When bis(tert-butylimido)bis(dimethylamido)molybdenum adsorbed on a full inhibitor layer of 3-hexyne (bound by hexyne → C6H9* + ½ H2; 3.4 per nm²), less one molecule per cell, on clean (110) surface of tungsten (1.48 nm² of surface per supercell) is calculated with transition-state theory on rev-vdW-DF2//r2SCAN+rVV10 (remark: not checked against measurements; with estimated vibrations), the log10 of the rate constant of molecular desorption in s⁻¹ (150 °C) is 11.8.